Ga4As2O9 (P321) was studied in r²SCAN+rVV10, where its bulk elastic modulus equals 63 GPa.
LiIrAl2 (Fm-3m) was studied in DFT (PBE), where its bulk elastic modulus equals 137 GPa.